Computed values

At the r²SCAN level, an O atom (bonded to 2 In and 1 Zn; to 3 In and 1 Zn without the defect; 2.26 Å from the defect) at interstitial H (charge -1; as a hydroxyl; nearest metals Ga at 2.7 Å, In at 2.8 Å, In at 2.8 Å, Zn at 2.9 Å and In at 2.9 Å) in non-crystalline InGaZnO4 (remark: not checked against measurements; a learned potential made the glass; it may ionize in a larger cell; metals trap two of the electrons, and in HSE06 such forms are almost never as stable as charge +1; without the cell's charged background, about 0.2 eV higher per unit of positive charge; with the core hole its sign may differ) shows an initial-state chemical shift of the O 1s binding energy from its mean in the defect-free film of -0.74 eV and a defect-induced initial-state shift in the O 1s binding energy of the same atom of -1.03 eV.
At the r²SCAN level, an O atom (neighbours Ga at 1.88 Å (which has 5 O), Ga at 1.94 Å (5 O), Zn at 2.13 Å (6 O), In at 2.49 Å (6 O)) in amorphous oxide with a metal composition of In:Ga:Zn = 4:1:1 (no defects, quench #2) (remark: not checked against measurements; a learned potential made the glass) shows an initial-state chemical shift of the O 1s binding energy from its mean in the defect-free film of -0.12 eV.